We ran r2SCAN meta-GGA on tetragonal ZnNb2Ti (P4mm, #99) and found that its incompressibility is 133 GPa. When hexagonal Pd6GeSi2 (P-62m, #189) is calculated with r2SCAN meta-GGA, the incompressibility is 180 GPa. We ran r2SCAN meta-GGA on tetragonal Al4Rh5Co (P4/mmm, #123) and found that its incompressibility is 214 GPa. We ran r2SCAN meta-GGA on monoclinic CrCuSrS3 (P21/m, #11) and found that its incompressibility is 67 GPa.